thortveitite-type Y2Si2O7 was studied in r2SCAN, where its computed Eg^dir equals 5.45 eV.

In experiments on NiAs2 (Pnnm), the density is 7.1 g/cm³ (rammelsbergite, specific gravity). rammelsbergite (NiAs2) (space group Pnnm) was studied in r2SCAN+rVV10, where its mass per unit volume equals 7.17 g/cc, its E_hull (compound itself excluded from the hull) equals -60 meV atom⁻¹, its energy of cohesion equals 3.98 eV per atom and its Fermi-level density of states equals 0.38 per eV per atom.

Within r2SCAN, Ni4BiSb3 (space group Pmm2) is found to have a mass per unit volume of 9.51 g/cc, an E_hull (compound itself excluded from the hull) of 13 meV atom⁻¹, an energy of cohesion of 3.74 eV per atom and a Fermi-level density of states of 0.50 per eV per atom.

GaSb: GaSb with 2 Si added, and 1 Ga and 2 Sb removed, in charge state −2, structure 1a296e was studied in PBEsol, where its net change in energy since the start equals -0.85 eV.

Within r2SCAN+rVV10, RaSeS (space group C2/m) is found to have a formation enthalpy of -1.54 eV per atom.

Al4HoNaC4 (space group P-3m1) was studied in r2SCAN (remark: 4f moments left out), where its magnetic moment equals 0.00 μB/atom.

Within HSE06+D3, PbF2 (space group Fm-3m) is found to have a magnetic moment of 0.00 μB/atom.

Within r2SCAN, InBS3 (space group Cc) is found to have an average volume per atom of 19.1 Å3/atom.

Within r2SCAN, Al7Cu16Dy6 (space group Fm-3m) is found to have a mass per unit volume of 7.91 g/cc, an E_hull (compound itself excluded from the hull) of -2 meV atom⁻¹ and a Fermi-level density of states of 0.47 per eV per atom.

Within HSE06, K2Zn3O4 (space group C2/c) is found to have a computed Eg^dir of 3.18 eV.

Within r2SCAN, Pb2KF5 (space group Imm2) is found to have a magnetic moment of 0.00 μB/atom.

OV⁰ with C at a back site in 3C-SiC strained by (−1%, −1%, −1%) was studied in r2SCAN with broken-symmetry determinants, where its triplet-to-singlet excitation energy equals 0.12 eV.